Calculated properties

Q: What does revTPSS give for perovskite praseodymium scandium oxide?
A: The formation energy from the elements is -3.53 eV per atom.